First-principles data

Calculations on a boron-for-carbon substitution next to a boron-for-carbon substitution in 3C-silicon carbide (F-43m) (3C polytype, charge -1, spin 1/2, about C2v symmetry, nucleus: Si with 3 C at 1.89 to 1.91 Å and 1 B at 1.96 Å, 1.96 Å from the atom with the most spin, mean of 2 alike) with DD-PBE0 on HSE06 geometries (remark: the isotropic part lacks core polarization) yield an isotropic ²⁹Si hyperfine coupling a of -55.9 MHz and an axial ²⁹Si hyperfine coupling b (A∥ = a + 2b) of -11.8 MHz.
With PBEsol on HSE06 geometries, we obtain for B on Si's site next to Te on Si's site in diamond cubic Si (Fd-3m) (charge 0, spin 1/2, about Cs symmetry, nucleus: Si with 3 Si at 2.33 to 2.34 Å and 1 Te at 2.66 Å, with the most spin, mean of 2 alike) (remark: the cell is far too small for this state; sensitive to the k-mesh; the isotropic part lacks core polarization) an isotropic ²⁹Si hyperfine coupling a of -6.77 MHz and an axial ²⁹Si hyperfine coupling b (A∥ = a + 2b) of -7.07 MHz.